Compound	Symmetry	System	Theory	Remark	Result	experiment
NiSnP2O8	C2/m, No. 12	-	DFT-PBE	-	avg. NN distance at the P site (4 neighbors) 1.558 Å	-
hexagonal BN	-	+2% equibiaxial strain in (0001)	rev-vdW-DF2	-	strain perpendicular to the (0001) plane 0.324 %	-
TiTaRu2	Fm-3m, No. 225	at a pressure of 6 GPa	DFT (r2SCAN)	-	calculated electronic band gap 0.00 eV	-
InAlO3	C2/m, No. 12	-	SevenNet-l3i5 (machine-learned potential)	-	formation energy from the elements -2.17 eV/atom	-
MnGaGe	P4/nmm	-0.5% biaxial strain in the (100) plane	PET-OMat-S (machine-learned potential)	-	volume per atom 15.1 A^3/atom	-
half-Heusler ScNiSb	-	-	DFT (r2SCAN)	-	polycrystalline shear modulus in the Voigt-Reuss-Hill approximation 73.26 GPa; VRH Young's modulus 180.3 GPa; elastic modulus C11 215.4 GPa; elastic modulus C12 59.75 GPa; elastic modulus C44 70.35 GPa	-
NiCo5Pd2	P3m1, No. 156	-3% equibiaxial strain in (0001)	DFT (LDA)	-	a 2.458 Å; c-axis length 16.53 Å; calculated density 10.87 g/cm3; average nearest-neighbor distance ⟨d_NN⟩ 2.409 Å; shortest bond length from Co to its first coordination sphere 2.382 Å; longest Co bond length in the first coordination shell 2.606 Å	-
NbMoCN	P3m1	+2.4% biaxial strain in the (0001) plane	DFT (r2SCAN)	-	D(E) averaged from about 0.2 eV below to about 0.2 eV above E_F 0.386 states/eV per atom	-
WMoN	R3m, No. 160	at a pressure of 4.5 GPa	DFT (r2SCAN)	-	volume per atom 11.9 A^3/atom	-
HfPtSi2	Pmn21, No. 31	-3.6% equibiaxial strain in (001)	DFT-PBE	doubtful	E(ε) − E(0) 32.55 meV atom⁻¹	-
B2NP	P3m1, No. 156	-	PET-OMat-S (machine-learned potential)	-	formation energy from the elements -0.36 eV/atom	-
K4AlTaCl12	R-3m, No. 166	+0.8% equibiaxial strain in (10-10)	DFT-PBEsol	-	a 6.895 Å; c-axis length 34.82 Å; calculated density 2.727 g/cm3; average nearest-neighbor distance ⟨d_NN⟩ 2.511 Å; shortest bond length from K to its first coordination sphere 3.054 Å; longest K bond length in the first coordination shell 3.503 Å	-
YZn3C2	P6/mmm, No. 191	-	revPBE	-	calculated electronic band gap 0.00 eV	-
GeS	-	free-standing 2D crystal, in the unit cell of GeSe	hybrid DFT (HSE06)	-	electron affinity χ 3.34 eV	-
Al3PAs2	I-4m2, No. 119	-	PBE+D3(BJ)	-	elastic modulus C33 115.5 GPa; elastic modulus C44 55.64 GPa; isotropic Poisson ratio (VRH) 0.270; Vickers hardness (empirical model) 6.429 GPa; longitudinal sound velocity v_l (polycrystalline) 6.385 km s⁻¹; polycrystalline transverse sound velocity 3.587 km s⁻¹	-
TeSe	P4/mmm, No. 123	-2.25% [110] uniaxial strain	PBEsol+SOC	doubtful	E(ε) − E(0) 4.196 meV atom⁻¹	-
ordered Hf0.5Zr0.5O2	P-4m2, No. 115	-	r2SCAN0	-	calculated electronic band gap 7.06 eV	-
H4MgZnO4	C2/m	+0.75% uniaxial strain along [010]	PBE+D3(BJ)	-	E(ε) − E(0) 0.199 meV atom⁻¹; uniaxial stress σ (positive in tension) 0.980 GPa	-
YKO2	P63/mmc, No. 194	at a pressure of 1.5 GPa	HSE06@PBE	-	calculated electronic band gap 2.74 eV	-
Th2BiO2I	P4mm, No. 99	-	DFT (r2SCAN)	doubtful: it relaxed to a cell whose proportions differ from the given one's by over 8%; without LO-TO splitting	highest-frequency Γ mode without LO–TO splitting 427 1/cm	-
ZnPbS2	R-3m, No. 166	-	DFT-PBEsol	-	volume per atom 20.4 A^3/atom	-
PbGeSTe	R3m, No. 160	-	PET-OMat-S (machine-learned potential)	-	volume per atom 28.2 A^3/atom	-
InSe	Pnnm, No. 58	-	DFT-PBE	-	calculated density 5.589 g/cm3; average nearest-neighbor distance ⟨d_NN⟩ 2.675 Å; a 4.948 Å; b 11.12 Å; c-axis length 4.186 Å; avg. NN distance at the Se site (3 neighbors) 2.704 Å	InSe (phase not stated): density 5.55 g/cm³
Fe2Sn	Cmmm, No. 65	-	BLYP	doubtful: it includes the strain energy of another functional's geometry	formation energy from the elements 0.52 eV/atom	-
WC-type TaN	-	-	DFT-PBEsol	-	formation energy from the elements -1.38 eV/atom	TaN (hexagonal): formation enthalpy -251 kJ/mol (298 K)
Si2GeO6	C222, No. 21	-	DFT-PBEsol	-	m_e* 0.54 mₑ	-
MgZn5O6	P31m, No. 157	-	DFT-PBE	-	a 5.686 Å; c-axis length 5.277 Å; calculated density 5.027 g/cm3; average nearest-neighbor distance ⟨d_NN⟩ 1.995 Å; shortest bond length from O to its first coordination sphere 1.986 Å; longest O bond length in the first coordination shell 2.014 Å	-
BaSrRuO4	I4mm, No. 107	-3% equibiaxial strain in (001)	SevenNet-0 (machine-learned potential)	-	volume per atom 14.5 A^3/atom	-
ordered Ge1.5Si1.5N4	P-6, No. 174	at a pressure of 15 GPa	HSE06@PBE	-	calculated direct gap E_g,dir 5.192 eV	-
PbSn4Te5	I4/mmm, No. 139	-	DFT (r2SCAN)	-	calculated density 6.664 g/cm3; average nearest-neighbor distance ⟨d_NN⟩ 3.174 Å; a 4.531 Å; c-axis length 32.04 Å; avg. NN distance at the Te site (6 neighbors) 3.204 Å	-
Ge3N4	P31c	-	HSE06@PBE	-	calculated electronic band gap 3.72 eV	-
ordered Cd0.5Hg0.5Se0.5Te0.5	P3m1, No. 156	-	MACE-MPA-0+D3(BJ) (machine-learned potential)	without LO-TO splitting	highest-frequency Γ mode without LO–TO splitting 161 1/cm	-